Calculated properties

Formula & Symmetry & System & Theory & Result \\
\hline
NbWB & Cmcm, no. 63 & (001) facet & r2SCAN & specific surface energy 3.83 J m-2 \\
LaScN2 & R-3m, no. 166 & - & r2SCAN & cell volume per atom 14.8 Å3/atom \\
Y3SiN4F & I4/mcm, no. 140 & - & r2SCAN & magnetic moment 0.00 μB per atom \\
Ca2Pt & I4/mcm, no. 140 & - & r2SCAN+rVV10 & E_form -0.72 eV per atom \\